Computed values

| crystal | symmetry | system | functional | ¹⁷O A-tensor eigenvalue of smallest magnitude [MHz] | principal component of A(¹⁷O) with the second-largest magnitude [MHz] | ¹⁷O A-tensor eigenvalue of largest magnitude [MHz] | core-polarisation term of the isotropic ¹⁷O HFCC [MHz] |
|---|---|---|---|---|---|---|---|
| quartz (SiO2) | P3_221 | O_i–O_i center, charge 0, spin 1, about C1 symmetry, nucleus: O with 1 O at 1.20 Å, part of the defect, 1.2 Å from the atom with the most spin | HSE06 hybrid DFT | 54.4 | -70.4 | -84.5 | 70.9 |
| sapphire (Al2O3) | - | W_i defect, charge +1, spin 1/2, about Ci symmetry, nucleus: O with 4 Al at 1.86 to 2.22 Å and 1 W at 2.13 Å, 2.13 Å from the atom with the most spin, mean of 2 alike | HSE06 hybrid DFT | 3.31 | 5.22 | -13.7 | 3.29 |
| monoclinic HfO2 | - | Mo_i defect, charge +1, spin 1/2, about C1 symmetry, nucleus: O with 4 Hf at 2.15 to 2.40 Å and 1 Mo at 2.20 Å, 2.2 Å from the atom with the most spin | HSE06 hybrid DFT | 0.78 | 1.81 | -5.80 | 0.94 |